Simulation summary

| Formula | System | Theory | Remark | Result |
|---|---|---|---|---|
| CHCCHCHCHC adsorbed on Al/Ru-terminated RuAl(110) | - | rev-vdW-DF2 | - | net atoms-in-molecules (AIM) charge of the adsorbate -1.92 e; adsorption-induced work function change at a coverage of one adsorbate per 1.01 nm² -0.55 eV; largest harmonic frequency of the adsorbed species 3067 cm⁻¹ |
| Hf(CH3NCH2)(N(CH3)2)2Cp adsorbed on Si-terminated HfSi(210) (axes b < c < a) | - | rev-vdW-DF2 | - | net atoms-in-molecules (AIM) charge of the adsorbate -0.60 e; adsorption-induced work function change at a coverage of one adsorbate per 2.14 nm² -0.76 eV; largest harmonic frequency of the adsorbed species 3185 cm⁻¹ |
| Cl adatom on Si-terminated tetragonal MoSi$_2$(112) at an initial I coverage of 5.6 nm⁻² | slab cell with a surface area of 1.24 nm² | rev-vdW-DF2 | the surface itself rearranges; the search may have missed a lower arrangement of the layer | net atoms-in-molecules (AIM) charge of the adsorbate -0.74 e; work function change upon adsorption, ΔΦ -0.06 eV; largest harmonic frequency of the adsorbed species 314 cm⁻¹ |
| SiH$_3$ adsorption on the Ru/Si-terminated CsCl-type RuSi(110) surface bearing 8.2 Cl per nm² | slab cell with a surface area of 0.97 nm² | rev-vdW-DF2 | the surface itself rearranges; the layer has a lower arrangement that the search missed; the search may have missed a lower arrangement of the layer | net atoms-in-molecules (AIM) charge of the adsorbate 0.33 e; work function change upon adsorption, ΔΦ -0.08 eV; largest harmonic frequency of the adsorbed species 2190 cm⁻¹ |